DFT results

## HfSe3 (P21/m), (102) surface
r2SCAN+D4 results
surface formation energy: 0.3 J m⁻²

## Au₂BaO₄ (No. 88)
DD-RSH-CAM with spin-orbit coupling results
calculated bandgap energy: 4.0 eV

## In₂Nb₅ (No. 139)
r²SCAN results
ρ: 8.64 g/cm3
energy relative to competing phases: 21 meV atom⁻¹
cohesive energy per atom: 5.35 eV/atom
total DOS at the Fermi energy: 0.56 per eV per atom

## SnPt₃K₂Se₆ (No. 166)
r2SCAN+rVV10 results
enthalpy of formation: -0.7 eV/atom

## MgMn₂P₂O₈ (No. 2), (001) surface plane
r2SCAN+U results
adsorption energy for H₂O bound to a cationic metal or metalloid centre: -0.90 eV
adsorption energy for NH₃ bound to a cationic metal or metalloid centre: -1.03 eV
adsorption energy difference (H₂O minus NH₃) at a metal or metalloid cation site: 0.13 eV

## Sn₂Te₅ (No. 12), (112) surface plane
r²SCAN results
E_vac − EF: 4.8 eV

## KNaSmNbO5 (P4/nmm), (001) surface
r²SCAN results
remark: 4f levels left out
valence band maximum below the vacuum level: 4.2 eV

## Tc2FeGe3 (Cmmm)
r²SCAN results
enthalpy of formation: 0.0 eV/atom